Calculated properties

hydroxylated (1̄11) face of monoclinic-phase ZrO₂ bearing 4.5 bridging OH groups per square nanometer, N atom (in C9H17N2O3Zr; bonded to 2 C and Zr, and to Zr of the surface; one of 2 alike) of the adsorbed product of the step O-Zr(C5H5)(NMe2)2* + O3 → O-Zr(NMe2)2(C5H5O3)* (earlier: ZrCp(NMe2)3 binds at O-H and loses NMe2 as HNMe2), θ = 0.75 nm⁻²; PBEsol ΔSCF on r2SCAN+rVV10 geometries (remark: not checked against measurements; the product may have lower forms); core-electron binding-energy shift, N 1s, relative to N bonded to 2 C and Zr in ZrCp(NMe2)3 gas, averaged over 3 such sites -0.25 eV
bare (101̄0) face of GaN, O atom (in C4H10AlO; bonded to C and Al, and to Ga of the surface) of reacted AlMe2(OiPr) (split into C4H10AlO (on Ga and N) and CH3 (on Ga)), θ = 1.01 nm⁻²; r2SCAN ΔSCF on r2SCAN+rVV10 geometries (remark: its lab check passed, but had no case like this; other products may be lower); E_B(O 1s) (adsorbate-free surface E_vac = 0, calibrated to one experimental line) 536.99 eV
the aqueous cleavage of the Ti-O bond of Ti(OSiH3)2(OH)-OSiH3 (a cluster model of a silicate of Ti) by OH⁻, 3 further explicit waters, etchant at 1 mol/L, hydrolysis; ωB97M-V/C-PCM//B3LYP-D4 (remark: this method missed its lab check; the change with temperature is unreliable; the metal has fewer neighbors than in many solids, so may react far more easily than its film; the metal may hold too few waters; ωB97M-V's barriers on metals are below measured ones; forms with a further bridge, which can be much lower, were left out); log10 k (Eyring, per bond, k in s⁻¹, 80 °C, 1 M etchant) 9.6
SiO₂/Si₀.₅Ge₀.₅(001) strained to Si, O atom (bonded to 2 Si at 1.60 to 1.64 Å with an angle of 145°; 3.2 Å from the defect's centre; 0.8 Å into the amorphous SiO2 from the interface) at a Si dangling bond (backed by two Si and one Ge, a model of the Pb1 centre) (charge -1; 0.7 Å into the Si0.5Ge0.5 from the interface) in a stack; PBEsol ΔSCF on HSE06 geometries (remark: atoms' shifts narrowly missed their lab check; one small model of the interface; the alloy is an ordered stand-in); O 1s CLS vs. mean BE inside defect-free a-SiO₂ -1.25 eV; oxygen 1s chemical shift excluding final-state screening, referred to the average photoemission line inside the amorphous SiO₂ film without the defect -0.51 eV; core-hole relaxation contribution to the O 1s chemical shift vs. the defect-free a-SiO₂ interior average -0.74 eV
TiO₂:Bi,F (rutile, 1 Bi_Ti + 1 F_O in 16 f.u.), most favourable arrangement found, vanishing stress tensor, Fmm2, reference rutile cell axes with a ≤ b; r2SCAN+rVV10 (remark: not checked against measurements; the rutile cell can't hold a distortion that may lower it); cell length a 4.633 Å; unit-cell dimension b 4.633 Å; c-axis length 3.005 Å; V_f.u. 32.25 Å3; max. cell-angle deviation from 90° 1.3 deg
perovskite-phase CaTiO₃ with Sr occupying 1 of the Ca sites and Zr occupying 1 of the Ti sites in 8 formula units, one special quasirandom structure, stress-free geometry, space group P1, pseudocubic a ≤ b ≤ c, mechanically clamped single domain at 0 K; LDA (remark: the same calculation in r2SCAN+rVV10 missed its lab check; the perovskite cell's tilts and polarity may come from its cation order; the cell is polar, so this may be a frozen ferroelectric's response; r2SCAN+rVV10 overestimates undoped CaTiO3's permittivity); minimum principal static relative permittivity 104; median eigenvalue of the static permittivity tensor ε_s 217; static dielectric constant κ along the highest-permittivity principal axis 254
cluster of 2 Ru atoms on a MoTe₂ monolayer, most stable configuration found, no reaction with the surface; HSE06+D3(BJ)//r2SCAN+rVV10 (remark: the same calculation in r2SCAN+rVV10 missed its lab check; an atom lies within the surface; includes the cost of raising sunken adatoms to the surface; rests on an intact structure that is metastable against reacting with the surface; the program warned about an electronic state; the flat form isn't level); average adatom–adatom binding energy per atom of the cluster, isolated-adatom reference (positive = attractive) -1.24 eV; E_detach (one atom to an isolated adatom) -2.48 eV
hexagonal niobium disilicide (P6₂22, No. 180), Zr diffusing by the vacancy mechanism, Nb-site substitutional–vacancy pair, vacancy also on the Nb site; RPBE on r2SCAN geometries (remark: not checked against measurements); E_b(solute–vacancy), with E_b > 0 for attraction 0.12 eV
(101)-oriented α-cristobalite SiO₂ with 4.9 single surface silanol groups per square nanometer, etch step (*NH)(*O)2SiF + HCl(g) → (*NH)(*O)SiClF + *OH (HCl breaking the Si-O back bond; NH in place of one of the site's O neighbours), simulation cell of 1.63 nm²; r2SCAN+rVV10; product Si-Cl bond length (new bond) 2.06 Å; product O-H bond length (new bond) 0.98 Å
HCl(a) → Cl(a) + H(a) step on a tetragonal WSi₂(112) slab with Si termination and a pre-existing F adlayer of 12.1 atoms per nm², in-plane cell area 1.24 nm²; RPBE//rev-vdW-DF2 (remark: the surface itself rearranges; the layer rearranges into a higher form than its reference, and a lower one may exist; the layer has a lower arrangement that the search missed; the search may have missed a lower arrangement of the layer; may include a further rebuilding of the surface; the saddle is mainly another motion than the bond's breaking); reverse reaction barrier with respect to separately adsorbed products 1.81 eV
4H-silicon carbide (P6₃mc, No. 186), Mg-P pair (Mg_Si–P_Si), global-minimum configuration found for each charge state; HSE06 (remark: not checked against measurements); ε(+1/0) − E_VBM at ΔV/V = -1.5% (hydrostatic) 0.345 eV; ε(+1/0) − E_VBM at ΔV/V = +1.5% (hydrostatic) 0.345 eV; Fermi level above E_V at which the stable charge state changes between +1 and 0, with -2% biaxial strain in the (001) plane 0.259 eV; Fermi level above E_V at which the stable charge state changes between +1 and 0, with +2% biaxial strain in the (001) plane 0.325 eV; Fermi level above E_V at which the stable charge state changes between +1 and 0, for the lowest-energy defect orientation at -1% strain under uniaxial stress along [100] 0.268 eV; Fermi level above E_V at which the stable charge state changes between +1 and 0, for the lowest-energy defect orientation at +1% strain under uniaxial stress along [100] 0.317 eV
monoclinic Co₂PdTa₄Se₁₂ (C2/m, No. 12), crystal structure from r2SCAN, cell edges b, a, c in order of increasing length; LAK + Boltzmann transport with a constant mean free path (remark: the same calculation in r2SCAN missed its lab check; without dispersion, so weakly bound layers or chains may lie too far apart; its Fermi surface is small, so slight doping could change this greatly; may not be converged; so anisotropic that a polycrystal's value can lie far from the mean; numerically unsure, as it hardly conducts in one direction); apparent carrier conc. n_Hall at 295 K (from magnitude of avg. R_H) 0.0565 ×10²² cm⁻³
Si dangling-bond defect of the Si_2O≡Si type near the interface of HfO₂ on Si(001), 0.4 Å into the Si from interface 1, the upper (001) face of Si against HfO2, total charge +1, reaction: Si-H → bare Si + H in a nearby bond; HSE06 (remark: one path at one site in one model; this method missed its lab check); activation energy of the reverse reaction 0.90 eV
conversion of adsorbed H₂O and adsorbed fluorine into adsorbed HF and adsorbed OH on Rh(100); harmonic transition-state theory on rev-vdW-DF2 (remark: this method missed its lab check on barriers; a lower minimum lies just before the saddle; no saddle was found on the path); log10 of the forward rate constant in s⁻¹ at 200 °C, per site at unit coverages 12.4; log10 of the forward rate constant in s⁻¹ at 300 °C, per site at unit coverages 12.7; log10 of the forward rate constant in s⁻¹ at 400 °C, per site at unit coverages 12.9
reaction Cu(acac)2* + H* → Cu(acac)* + Hacac* on Al-terminated θ-CuAl2(001) precovered with 16.4 H per nm², 1.83 nm² cell, Hacac: acetylacetone (enol), acac: acetylacetonate; r2SCAN+rVV10//rev-vdW-DF2 (remark: the same calculation in rev-vdW-DF2 missed its lab check on clean surfaces' barriers; the surface itself rearranges; the layer rearranges into a higher form than its reference, and a lower one may exist; may include a further rebuilding of the surface; only an estimate, as no saddle converged; further bonds break past the saddle); activation energy relative to the separately adsorbed reactants 1.90 eV
aqueous equilibrium [Bi(SO4)(H2O)6]⁺ + SO4²⁻ ⇌ [Bi(SO4)2(H2O)6]⁻, ligand, in any protonation state: sulfate; ωB97M-V/SMD//B3LYP-D4 with 12 explicit outer waters (remark: this method missed its lab check; the method's mean absolute error on like measurements is 2.5 log units); log K for binding at 25 °C 4.3; standard molar Gibbs energy of reaction at 25 °C -24.5 kJ mol⁻¹
zinc-blende GaAs (F-43m), O on As's site next to a vacancy of Ga, net spin 2 μB at charge 0 and 1 μB at charge -1; r²SCAN; mass-weighted structural difference ΔQ = (Σ m_i ΔR_i²)^½ between charge states 0 and -1 2.18 amu^½ Å; peak atomic displacement for the 0/-1 charge-state pair 0.08 Å
HfSiO₄ in the amorphous state, reaction Si-O + HCl → Si-Cl + H-O of one molecule with one Si-O bond, lowest among the bonds of this kind examined; r2SCAN on r2SCAN+rVV10 geometries (remark: the same calculation in r2SCAN+rVV10 missed its lab check on reaction energies; a learned potential made the glass; the search is unsure in glasses with a metal; the attacked bond doesn't fully break); reaction energy relative to the gas-phase molecule and the pristine glass (negative = exothermic) -0.30 eV
amorphous indium-gallium oxide (1:5 In:Ga), O atom (bonded to 1 In and 2 Ga; 4.00 Å from the defect) at an O vacancy (charge +2; the missing O was bonded to 4 Ga; nearest metals Ga at 2.2 Å, Ga at 2.3 Å, Ga at 3.1 Å, Ga at 3.1 Å and Ga at 3.1 Å); r²SCAN (remark: such values missed their lab check; a learned potential made the glass; includes a lasting rearrangement of the glass); ¹⁷O quadrupolar coupling constant C_Q 6.45 MHz; η_Q 0.34
HfZrO4 (P21), Gd on Hf's site, an ordered alloy; HSE06 (remark: the host's gap may be too narrow; not checked against measurements; 4f levels left out); charge-state transition level (-/+) referenced to the VBM 0.85 eV; charge-state transition level (-/+) under the CBM 4.89 eV
iodine transfer to the surface (SiH₂I₂* → SiH₂I* + I*) on Si-terminated C54-TiSi₂(111) with an initial F adatom density of 15.4 nm⁻², in-plane cell area 1.36 nm²; rev-vdW-DF2 (remark: this method missed its lab check on clean surfaces' barriers; the layer has a lower arrangement that the search missed; the surface itself rearranges; counts from the reactant's rearranged layer; the top may be too high, as its layer is in a higher form than the reactant's; may include a further rebuilding of the surface); energy of the activated complex relative to the reactant in the gas phase 1.97 eV
Ga₂O₃ in the amorphous state, O atom (of a hydroxyl; neighbours Ga at 1.87 Å (which has 4 O), Ga at 1.98 Å (5 O); H at 0.967 Å; 0.97 Å from the defect) at interstitial H (charge +1; as a hydroxyl; nearest metals Ga at 2.4 Å, Ga at 2.4 Å, Ga at 2.8 Å, Ga at 3.0 Å and Ga at 3.3 Å); LAK with a full core hole on r2SCAN geometries (remark: such values missed their lab check; a learned potential made the glass); oxygen K-edge absorption threshold shift ΔE relative to the same atom in the absence of the defect 2.32 eV; centre-of-gravity shift of the O K-edge absorption spectrum with respect to the same atom in the defect-free cell 0.89 eV
Ge–Ge bond rupture on NH₂O⁻ attack in aqueous medium (germanium represented by the cluster GeH₂(OH)–GeH₃), 3 additional explicit water molecules, 1 M etchant, associative mechanism; ωB97M-V/SMD//B3LYP-D4 (remark: this method missed its lab check); Gibbs free energy of association of the separated reactants into the reactant complex at 25 °C 7.8 kJ mol⁻¹; relative Gibbs energy of intermediate 1 (adduct, 25 °C, separated reactants = 0) 6.6 kJ mol⁻¹; free energy of the second transition state (Ge–Ge bond breaking) with respect to the isolated reactants at 25 °C 59.9 kJ mol⁻¹; free energy of intermediate 2, with the bond cleaved and a new group on the centre, relative to the isolated reactants at 25 °C 44.4 kJ mol⁻¹; Gibbs free energy change at 25 °C from the isolated reactants to the third transition state (transfer of hydrogen) 75.8 kJ mol⁻¹; G_rel of the product complex (25 °C, reference: infinitely separated reactants) 5.5 kJ mol⁻¹
Ge(110), with one H on each top Ge atom, etch step (*Ge)(*GeH)2GeCl + HF(g) → (*Ge)(*GeH)GeClF + *GeH2 (HF breaking the Ge-Ge chain bond), 1.36 nm² cell; transition-state theory on r2SCAN+rVV10 (remark: this method missed its lab check on barriers); log10 of the forward rate per vacant site (s⁻¹) from the gas at a reactant partial pressure of 1 Torr and 25 °C -29.8; log10 of the forward rate per vacant site (s⁻¹) from the gas at a reactant partial pressure of 1 Torr and 250 °C -15.7; log10 of the forward rate per vacant site (s⁻¹) from the gas at a reactant partial pressure of 1 Torr and 600 °C -8.0; log base 10 of the per-second reaction rate constant of the adsorbed species at 25 °C -25.3; log base 10 of the per-second reaction rate constant of the adsorbed species at 250 °C -9.2; log base 10 of the per-second reaction rate constant of the adsorbed species at 600 °C -0.6
amorphous In-Ga-Zn oxide (In:Ga:Zn = 2:1:2), In atom (bonded to 6 O; to 5 O without the defect; 2.64 Å from the defect) at interstitial H (charge +1; as a hydroxyl; nearest metals Zn at 2.4 Å, Zn at 2.5 Å, Zn at 2.5 Å, In at 2.6 Å and In at 3.0 Å); HSE06 on r2SCAN geometries (remark: such values missed their lab check, which had only other elements; a learned potential made the glass; includes a lasting rearrangement of the glass); QCC C_Q for In-115 -210 MHz
the reaction MoH2Cp2* → MoH2(Cp)* + (Cp)* on Mo(110) precovered with 4.6 NH per nm², 1.75 nm² cell; rev-vdW-DF2 (remark: this method missed its lab check on clean surfaces' barriers; an adsorbate's ring lies on the surface, and has nearly left its metal); activation energy (E_a) relative to the adsorbed reactant state 0.39 eV
monoclinic HfO2 (P21/c), Ca on Hf's site next to F on O's site, charge -1, on the O site with 3 Hf at 2.04 to 2.14 Å; r²SCAN (remark: such values missed their lab check); initial-state O 1s core-level binding energy shift relative to the pristine crystal for an atom 2.2 Å from the defect center -0.47 eV; initial-state O 1s core-level binding energy shift relative to the pristine crystal for an atom 2.3 Å from the defect center -0.77 eV; initial-state O 1s core-level binding energy shift relative to the pristine crystal for an atom 2.4 Å from the defect center -0.68 eV; initial-state O 1s core-level binding energy shift relative to the pristine crystal for an atom 2.7 Å from the defect center -0.69 eV; initial-state O 1s core-level binding energy shift relative to the pristine crystal for an atom 2.9 Å from the defect center -0.64 eV; initial-state O 1s core-level binding energy shift relative to the pristine crystal for an atom 3.1 Å from the defect center -0.09 eV
gaseous La(OAc)3⁺, doublet, rearranged, cation of: tris(acetato)lanthanum; ωB97X-D3(BJ); minimum interatomic separation between La and O 2.386 Å
B1 magnesia, Sc at the Mg position, total magnetic moment 0 μB for q = +1 and 1 μB for q = 0; HSE06 (remark: such energies were too low in their lab check); E_abs for electron photoemission to the conduction band from q = 0 (vertical) 1.58 eV; vertical emission energy for radiative hole capture at charge state 0 4.96 eV
aqueous-phase scission of the silicon–oxygen bond in Si(OH)₂F-OSi(OH)₃ (a molecular model for SiO₂) by H₃PO₄, 2 additional explicit water molecules, 1 M etchant, associative mechanism; ωB97M-V/SMD//B3LYP-D4 (remark: this method missed its lab check); electronic energy of the reactant complex relative to the isolated reactants -70.8 kJ mol⁻¹; electronic energy of the first transition state (Si-O bond formation) relative to the separated reactants -41.5 kJ mol⁻¹; ΔE_elec of the intermediate (adduct) vs. separated reactants -52.7 kJ mol⁻¹; electronic energy ΔE_el of the second TS (H transfer with rupture of the Si–O bond) referenced to the infinitely separated reactants -17.6 kJ mol⁻¹; electronic energy of the post-reaction complex with respect to the separated reactants -49.0 kJ mol⁻¹
Ni(dmap) adsorbed on Al/Ni-terminated NiAl(110) precovered with 5.3 Al(CH3) per nm², 0.94 nm² cell, dmap: 1-dimethylamino-2-propoxide; optB88-vdW//rev-vdW-DF2 (remark: the same calculation in rev-vdW-DF2 missed its lab check on clean surfaces); formation energy relative to Ni(s), CH₄(g), H₂O(g), NH₃(g) and H₂(g) 3.70 eV; weakening of adsorption relative to the clean surface (positive if weaker) 0.50 eV
hexagonal germania, B at the Ge position, total magnetic moment 1 μB for q = 0 and 0 μB for q = -1; r²SCAN (remark: such values missed their lab check); Franck–Condon relaxation energy in charge state 0 after a vertical transition from charge state -1 0.62 eV; Franck–Condon relaxation energy in charge state -1 after a vertical transition from charge state 0 2.11 eV